Simulation summary

When FeCo3Pd2 (P2/m) is calculated with mTASK, the magnetization M is 1.64 μB per atom.
We ran r²SCAN on A15 V3Au (Pm-3n, no. 223) and found that its theoretical density is 10.25 g/cm3, its average distance from each atom to its closest neighbor is 2.491 Å, its unit-cell parameter a is 4.840 Å and its mean distance d_avg of the 14 nearest atoms from the V site is 2.812 Å. Experimentally, V3Au (Pm-3n) has a = 4.883 Å (A15).